DFT-r2SCAN gives a Zn atom (bonded to 4 O; 2.95 Å from the defect) at interstitial H (charge -1; as a hydroxyl; nearest metals Ga at 2.3 Å, Zn at 2.4 Å, Ga at 2.7 Å, Ga at 2.8 Å and Zn at 2.9 Å) in amorphous ternary oxide containing gallium and zinc in a mole ratio of 1 to 2 (remark: such values missed their lab check; a learned potential made the glass; metals trap two of the electrons, and in HSE06 such forms are almost never as stable as charge +1) a ⁶⁷Zn C_Q of -18.5 MHz and an electric field gradient asymmetry parameter of 0.62.

LAK on r²SCAN geometries gives a Zn atom (bonded to 4 O; 3.48 Å from the defect) at an O vacancy holding one H (charge -1; as H on metal; the missing O was bonded to 1 In, 1 Ga and 1 Zn; nearest metals Zn at 1.6 Å, Ga at 2.0 Å, In at 2.5 Å, Ga at 3.2 Å and Zn at 3.7 Å) in amorphous InGaZnO4 with a low mass density of 4.75 g cm⁻³ (remark: such values missed their lab check; a learned potential made the glass; metals trap two of the electrons, and in HSE06 such forms are almost never as stable as charge +1) a ⁶⁷Zn C_Q of 32.8 MHz.

DFT-r2SCAN predicts that a Zn atom (bonded to 3 O; to 4 O without the defect; 2.00 Å from the defect) at an O vacancy (charge 0; the missing O was bonded to 4 Zn; nearest metals Zn at 1.7 Å, Zn at 1.8 Å, Zn at 2.0 Å, Zn at 2.1 Å and Zn at 2.8 Å) in In-Ga-Zn oxide (amorphous, 1:1:4 metal atomic ratio) (remark: such values missed their lab check; a learned potential made the glass) has a ⁶⁷Zn C_Q of 22.7 MHz and an electric field gradient asymmetry parameter of 0.51.

HSE06 on r²SCAN geometries gives a Zn atom (bonded to 4 O; 3.99 Å from the defect) at an O vacancy holding one H (charge +1; as H on metal; the missing O was bonded to 1 Ga and 3 Zn; nearest metals Zn at 1.7 Å, Zn at 1.9 Å, Zn at 2.2 Å, Ga at 2.9 Å and Zn at 2.9 Å) in In-Ga-Zn oxide (amorphous, 1:3:6 metal atomic ratio) (remark: such values missed their lab check; a learned potential made the glass) a ⁶⁷Zn C_Q of -18.8 MHz.

HSE06 on r²SCAN geometries predicts that a Zn atom (bonded to 4 O; 3.80 Å from the defect) at an O vacancy holding two H (charge 0; as two H on metals; the missing O was bonded to 4 In; nearest metals In at 2.1 Å, In at 2.2 Å, In at 2.7 Å, In at 3.0 Å and In at 3.5 Å) in amorphous ternary oxide containing indium and zinc in a mole ratio of 2 to 1 (remark: such values missed their lab check; a learned potential made the glass; the structure isn't a minimum in HSE06) has a ⁶⁷Zn C_Q of -15.3 MHz.

LAK on r²SCAN geometries gives a Zn atom (bonded to 5 O; 2.52 Å from the defect) at interstitial H (charge -1; as a hydroxyl; nearest metals Zn at 2.5 Å, In at 2.6 Å, In at 2.8 Å, In at 2.9 Å and In at 2.9 Å) in amorphous ternary oxide containing indium and zinc in a mole ratio of 5 to 1 (remark: such values missed their lab check; a learned potential made the glass; it may ionize in a larger cell; metals trap two of the electrons, and in HSE06 such forms are almost never as stable as charge +1; includes a lasting rearrangement of the glass; the sign means little, as η is near 1) a ⁶⁷Zn C_Q of -13.2 MHz.

DFT-r2SCAN gives a Zn atom (bonded to 4 O; to 5 O without the defect; 3.49 Å from the defect) at interstitial H (charge -1; as H on metal; nearest metals Zn at 1.6 Å, In at 2.1 Å, Ga at 2.7 Å, Zn at 2.8 Å and In at 3.2 Å) in In-Ga-Zn oxide (amorphous, 2:1:1 metal atomic ratio) (remark: such values missed their lab check; a learned potential made the glass; usually not the lowest form at this charge) a ⁶⁷Zn C_Q of -18.9 MHz and an electric field gradient asymmetry parameter of 0.27.

DFT-r2SCAN predicts that a Zn atom (bonded to 4 O; 3.52 Å from the defect) at an O vacancy (charge 0; the missing O was bonded to 4 Zn; nearest metals Zn at 1.5 Å, Zn at 1.7 Å, Zn at 2.0 Å, Zn at 2.1 Å and Zn at 2.8 Å) in amorphous ternary oxide containing gallium and zinc in a mole ratio of 1 to 5 (remark: such values missed their lab check; a learned potential made the glass) has a ⁶⁷Zn C_Q of -17.5 MHz and an electric field gradient asymmetry parameter of 0.57.

DFT-r2SCAN predicts that a Zn atom (bonded to 4 O; 3.73 Å from the defect) at an O vacancy holding two H (charge +2; as one H on metal and a hydroxyl; the missing O was bonded to 3 In and 1 Zn; nearest metals Zn at 1.9 Å, In at 2.2 Å, In at 2.2 Å, In at 2.7 Å and Zn at 3.3 Å) in amorphous In-Zn oxide (In:Zn = 1:1) (remark: such values missed their lab check; a learned potential made the glass; the structure isn't a minimum in HSE06) has a ⁶⁷Zn C_Q of 20.6 MHz and an electric field gradient asymmetry parameter of 0.78.

DFT-r2SCAN gives a Zn atom (bonded to 4 O at 1.94 to 2.12 Å) in In-Ga-Zn oxide (amorphous, 1:3:2 metal atomic ratio) (defect-free, melt-quenched sample 1) (remark: such values missed their lab check; a learned potential made the glass) a ⁶⁷Zn C_Q of 26.5 MHz and an electric field gradient asymmetry parameter of 0.66.

LAK on r²SCAN geometries gives a Zn atom (bonded to 4 O; 3.45 Å from the defect) at an O vacancy (charge 0; the missing O was bonded to 2 In and 1 Ga; nearest metals In at 1.5 Å, In at 1.6 Å, Ga at 2.9 Å, Ga at 3.1 Å and In at 3.4 Å) in In-Ga-Zn oxide (amorphous, 3:1:2 metal atomic ratio) (remark: such values missed their lab check; a learned potential made the glass; it may ionize in a larger cell; includes a lasting rearrangement of the glass) a ⁶⁷Zn C_Q of 25.3 MHz.

DFT-r2SCAN gives a Zn atom (bonded to 4 O; 3.10 Å from the defect) at an O vacancy (charge 0; the missing O was bonded to 3 In and 1 Zn; nearest metals In at 2.0 Å, In at 2.0 Å, In at 2.7 Å, Zn at 2.7 Å and Zn at 2.9 Å) in amorphous ternary oxide containing indium and zinc in a mole ratio of 1 to 3 (remark: such values missed their lab check; a learned potential made the glass; it may ionize in a larger cell) a ⁶⁷Zn C_Q of -15.7 MHz and an electric field gradient asymmetry parameter of 0.29.

DFT-r2SCAN predicts that a Zn atom (bonded to 4 O; 3.02 Å from the defect) at interstitial H (charge -1; as H on metal; nearest metals In at 1.8 Å, Zn at 1.8 Å, Ga at 2.8 Å, In at 2.9 Å and Zn at 3.0 Å) in In-Ga-Zn oxide (amorphous, 4:2:3 metal atomic ratio) (remark: such values missed their lab check; a learned potential made the glass; usually not the lowest form at this charge) has a ⁶⁷Zn C_Q of 33.0 MHz and an electric field gradient asymmetry parameter of 0.58.

LAK on r²SCAN geometries gives a Zn atom (bonded to 4 O at 1.90 to 2.11 Å) in In-Ga-Zn oxide (amorphous, 1:1:2 metal atomic ratio) (defect-free, melt-quenched sample 1) (remark: such values missed their lab check; a learned potential made the glass) a ⁶⁷Zn C_Q of -24.1 MHz.

DFT-r2SCAN gives a Zn atom (bonded to 4 O; to 5 O without the defect; 3.24 Å from the defect) at interstitial H (charge -1; as H on metal; nearest metals Ga at 1.6 Å, Ga at 2.9 Å, Ga at 3.1 Å, In at 3.2 Å and In at 3.2 Å) in amorphous In-Ga-Zn oxide (In:Ga:Zn = 1:4:1) (remark: such values missed their lab check; a learned potential made the glass; usually not the lowest form at this charge; includes a lasting rearrangement of the glass) a ⁶⁷Zn C_Q of 16.7 MHz and an electric field gradient asymmetry parameter of 0.45.

HSE06 on r²SCAN geometries predicts that a Zn atom (bonded to 4 O; 3.95 Å from the defect) at an O vacancy (charge 0; the missing O was bonded to 1 In, 1 Ga and 1 Zn; nearest metals Ga at 1.6 Å, Zn at 1.6 Å, In at 2.0 Å, In at 3.5 Å and Ga at 3.6 Å) in In-Ga-Zn oxide (amorphous, 2:1:2 metal atomic ratio) (remark: such values missed their lab check; a learned potential made the glass) has a ⁶⁷Zn C_Q of 31.0 MHz.

HSE06 on r²SCAN geometries predicts that a Zn atom (bonded to 4 O at 1.92 to 2.12 Å) (the higher in coupling of 2 such) in amorphous ternary oxide containing indium and zinc in a mole ratio of 1 to 5 (defect-free, melt-quenched sample 1) (remark: such values missed their lab check; a learned potential made the glass) has a ⁶⁷Zn C_Q of 23.6 MHz.

r²SCAN with semicore states predicts that a Zn atom (bonded to 4 O at 1.88 to 2.07 Å) in In-Ga-Zn oxide (amorphous, 5:1:6 metal atomic ratio) (defect-free, melt-quenched sample 4) (remark: such values missed their lab check; a learned potential made the glass) has a ⁶⁷Zn C_Q of -27.5 MHz.